{"compound": "GaP (gallium phosphide)", "space_group": "Pa-3", "method": "PET-OMat-S (machine-learned potential)", "heat of formation [eV atom⁻¹]": -0.3, "measured": "GaP (sphalerite, F-43m): formation enthalpy -24.9 kcal/mol (298 K, from cell with black phosphorus, emf)"}
{"compound": "PtSiZr", "space_group": "F-43m", "system": "under biaxial strain of -1.5% in the (001) plane", "method": "LDA", "strain energy [meV atom⁻¹]": 6.190, "average in-plane stress (tensile positive) [GPa]": -3.555}
{"compound": "Ag3VO4", "space_group": "P-1", "system": "+3% biaxial strain in the (001) plane, other dimensions held", "method": "PBEsol", "remark": "doubtful: it relaxed to a cell whose proportions differ from the given one's by over 8%", "m_e* [m₀]": 1.49}
{"compound": "Al2In3P5", "space_group": "R3m", "system": "under biaxial strain of +2.4% in the (0001) plane", "method": "PBE", "out-of-plane strain ε_⊥ for the (0001) orientation [%]": -1.231}
{"compound": "BrMn2P", "space_group": "Cm", "system": "ε_[100] = +2%, uniaxial", "method": "PBE", "cell parameter a [Å]": 6.930, "lattice parameter b [Å]": 3.600, "unit cell dimension c [Å]": 6.466, "D_calc [g/cm³]": 4.561, "avg. NN distance r_NN [Å]": 2.410, "minimum first-shell distance around P [Å]": 2.344}
{"compound": "BiF5Li2", "space_group": "I4/m", "method": "AM05", "calculated band gap [eV]": 3.9}
{"compound": "RbZn2BO3Br2", "space_group": "R32", "method": "SCAN", "volume [Å³/atom]": 23}
{"compound": "SnSiO4", "space_group": "C2", "system": "+0.75% uniaxial strain along [010]", "method": "PBEsol", "strain energy [meV atom⁻¹]": 0.057, "stress along the uniaxial loading direction (positive for tension) [GPa]": 0.197}
{"compound": "CNNbTa", "space_group": "P4/mmm", "system": "under biaxial strain of -2.4% in the (001) plane", "method": "PBE", "volume [Å³/atom]": 11}
{"compound": "Cr9LaSi4", "space_group": "I4/mcm", "method": "PBE", "heat of formation [eV atom⁻¹]": -0.2}
{"compound": "Be4SeTe3", "space_group": "P-4m2", "method": "PET-OMAD-S (machine-learned potential)", "heat of formation [eV atom⁻¹]": -0.4}
{"compound": "Cu2NiPt", "space_group": "R3m", "method": "MACE-MPA-0 (machine-learned potential)", "single-crystal elastic constant C44 [GPa]": 57.81, "Voigt-Reuss-Hill Poisson ratio ν_VRH": 0.326, "v_L (polycrystal) [km s⁻¹]": 4.697, "transverse acoustic velocity v_T in polycrystalline form [km s⁻¹]": 2.387, "θ_D from elastic constants [K]": 339.3}